Ti6N5 [C2/m], (131) surface by r²SCAN => surface energy 1.6 J/m²
CaY<sub>2</sub>O<sub>4</sub>(001) surface [Pnma], against: GaN by band alignment (HSE06, as a correction to r2SCAN) => barrier for electrons from GaN by HSE06 1.72 eV, barrier for holes from GaN by HSE06 0.40 eV, limiting barrier from GaN by HSE06 at the most stable face 0.40 eV
ZnInAsSe [I2<sub>1</sub>2<sub>1</sub>2<sub>1</sub>] by r²SCAN => net magnetic moment 0.0 μB per atom
beta-CrPO4 [Cmcm] by r2SCAN+U => formation energy -2.5 eV per atom